Computed values

RuIrPd (P3m1), (11-20) surface, 8.1 Å film
functional: rev-vdW-DF2
calculated energy band gap: 0.00 eV

ThPo2Br2(001) (C2/m, no. 12), 6.7-Å-thick slab
functional: DFT (PBEsol)
calculated energy band gap: 0.86 eV

SrCoGe2 (R-3m), (11-20) surface, 8.0 Å film
functional: DFT (PBEsol)
calculated energy band gap: 0.00 eV

Zr-Mo-Rh compound Zr5MoRh4 (P4/mmm, no. 123), (101)-oriented surface, 12.9-Å-thick slab
functional: hybrid DFT (HSE06)
calculated energy band gap: 0.00 eV

Ba-Rh-Zn compound BaRh2Zn (R3m, no. 160), (11-20)-oriented surface, 4.4-Å-thick slab
functional: rev-vdW-DF2
calculated energy band gap: 0.00 eV

Ta2CSb2 (R-3m, no. 166), sheet, 2-layer slab
functional: HSE06+D3(BJ)
calculated energy band gap: 0.00 eV

GdScGe (gadolinium scandium germanide) (I4/mmm, no. 139)
functional: PBEsol+SOC
calculated energy band gap: 0.00 eV

Ti2Ni2Zn3 (R-3m), (0001) surface, 12.4 Å film
functional: DFT (PBEsol)
calculated energy band gap: 0.00 eV

BiKSTe(11-20) (R3m, no. 160), 4.3-Å-thick slab
functional: HSE12
calculated energy band gap: 2.89 eV

Sr-Cu-Bi compound SrCuBi (P63/mmc, no. 194), (11-20)-oriented surface, 9.2-Å-thick slab
functional: HSE12
calculated energy band gap: 1.13 eV

tin selenide, (110) film, slab thickness of about 8 Å
functional: HSE03
calculated energy band gap: 0.96 eV

BiHf4AsP2 (P-6m2, no. 187)
functional: HISS
calculated energy band gap: 0.00 eV